Crystal; Space group; Method; Remark; Result; observed
K2W3Mo3Te6; P-6; r2SCAN+rVV10; -; "theoretical density 7.54 g/cm³; energy relative to competing phases -2 meV/atom; cohesive energy E_c 4.77 eV per atom"; -
MnNb2O7; C2/c; r2SCAN+U; the magnetic order is undecided; "maximum atomic magnetic moment μ_max 2.65 μB; volume magnetization μ_0M 0.32 T; ferromagnetic stabilization energy relative to the lowest competing magnetic order 0.0 meV per magnetic atom"; -
K2Te; Fm-3m; r2SCAN+rVV10; -; "theoretical density 2.55 g/cm³; energy relative to competing phases -159 meV/atom; cohesive energy E_c 2.65 eV per atom"; density 2.51 g/cm³ (fluorite, X-ray), cohesive energy 2.52 eV per atom (heats of formation)
SrCoGe2O6; P63; r2SCAN+U; -; heat of formation -2.12 eV per atom; -